Calculations on the tetragonal Zr₅Al₃(101) surface in No. 140 (thickness t = 9.6 Å) with HSE06 yield a work function Φ of 3.74 eV. Experiment gives Zr5Al3 (phase not stated) a work function of 3 eV (1550 K, approximate).
With r2SCAN, we obtain for the tetragonal AuAl(001) surface in No. 129 (thickness t = 21.0 Å) a work function Φ of 4.17 eV.
With PBEsol, we obtain for the (101) surface of Ti2Ge in P4/nmm (9.7 Å film) a work function Φ of 3.17 eV.
Calculations on a (110) film of MnPtCuAl (about 11 Å thick, with In for the outermost Al) with HISS yield a work function Φ of 4.45 eV.
Calculations on the (100) surface of Ba2IrO4 in I4/mmm (8.0 Å film) with r2SCAN yield a work function Φ of 3.11 eV.
With HSE12, we obtain for the orthorhombic CaAuIn(100) surface in No. 62 (thickness t = 14.6 Å) a work function Φ of 2.84 eV.
With PBEsol+SOC, we obtain for the cubic Sc₂IrCo(110) surface in No. 225 (thickness t = 4.4 Å) a work function Φ of 3.76 eV.
With r2SCAN+D3(BJ), we obtain for the (11-20) surface of Ti3VAl2N2 in P3m1 (5.9 Å film) a work function Φ of 3.40 eV.
With LDA, we obtain for the hexagonal Mg₃Ir₂RhIn₃(10-10) surface in No. 189 (thickness t = 6.6 Å) a work function Φ of 4.39 eV.
With PBEsol, we obtain for a slab model of the (11-20) surface of TiRhGe (around 9 Å in thickness, indices relative to the ordered structure's axes) a work function Φ of 4.53 eV.
With HSE06, we obtain for the tetragonal Ti₈Al(001) surface in No. 139 (thickness t = 7.9 Å) a work function Φ of 3.78 eV.
With HSE06, we obtain for the (100) surface of CoAgCu in C2/m (11.9 Å film) a work function Φ of 4.03 eV.
Calculations on the monoclinic V₂Mo₂C₃(001) surface in No. 12 (thickness t = 10.2 Å) with PBEsol yield a work function Φ of 3.69 eV.
Calculations on the tetragonal Nb₄MoGe₃(101) surface in No. 140 (thickness t = 9.0 Å) with r2SCAN yield a work function Φ of 4.13 eV.
Calculations on the hexagonal PdAg₃(0001) surface in No. 194 (thickness t = 11.6 Å) with HSE06 (remark: doubtful) yield a work function Φ of 4.47 eV.
With r2SCAN, we obtain for a slab model of the (110) surface of MgSc₂Ir (approximately 9 Å thick, indexed in the ordered unit cell, with Ru on the outermost Ir sites) a work function Φ of 3.74 eV.
Calculations on the cubic Cr(311) surface in No. 229 (thickness t = 5.5 Å) with MS1 yield a work function Φ of 4.05 eV. When Cr (α, bcc, Im-3m) is measured, the work function is 4.5 eV.
With r2SCAN+rVV10, we obtain for the cubic Mg₂NiCu(110) surface in No. 225 (thickness t = 6.5 Å) a work function Φ of 4.16 eV.
Calculations on the orthorhombic NiSnSb(110) surface in No. 31 (thickness t = 8.7 Å) with r2SCAN+rVV10 yield a work function Φ of 4.54 eV.
Calculations on the hexagonal La₆In₂Al(10-10) surface in No. 189 (thickness t = 21.9 Å) with HSE12s yield a work function Φ of 2.67 eV.
With LDA, we obtain for the rhombohedral NiCuAl₃(11-20) surface in No. 160 (thickness t = 4.2 Å) a work function Φ of 4.64 eV.
With PBEsol, we obtain for the monoclinic Pt₃Pd₂Ga(010) surface in No. 12 (thickness t = 4.2 Å) a work function Φ of 5.05 eV.
With LDA, we obtain for the (010) surface of TiMo3 in Immm (6.6 Å film) a work function Φ of 5.11 eV.
Calculations on the tetragonal Nb₅In(110) surface in No. 123 (thickness t = 7.2 Å) with r2SCAN yield a work function Φ of 4.59 eV.
Calculations on the (11-20) surface of KRhTe2 in R3m (4.1 Å film) with HSE06 yield a work function Φ of 3.92 eV.
With optB88-vdW, we obtain for the rhombohedral NbMo₃(0001) surface in No. 166 (thickness t = 5.5 Å) a work function Φ of 4.15 eV.
Calculations on the orthorhombic SrAuSn₂(001) surface in No. 63 (thickness t = 9.3 Å) with r2SCAN yield a work function Φ of 3.98 eV.
With HSE06, we obtain for the monoclinic Fe₂Pd₃Ni(100) surface in No. 12 (thickness t = 15.8 Å) (remark: doubtful) a work function Φ of 4.22 eV.
Calculations on a (10-10) film of FePt2 (about 15 Å thick) with r2SCAN yield a work function Φ of 4.52 eV.
With HSE06, we obtain for the tetragonal CuInSn₂(110) surface in No. 123 (thickness t = 6.8 Å) a work function Φ of 4.25 eV.
Calculations on the tetragonal NbIr₄Al₅(110) surface in No. 123 (thickness t = 8.4 Å) with MS-B86bl yield a work function Φ of 4.75 eV.
Calculations on a slab model of the (111) surface of TiAl₃ (ca. 11 Å thick, outermost aluminum exchanged for platinum) with r2SCAN yield a work function Φ of 4.38 eV.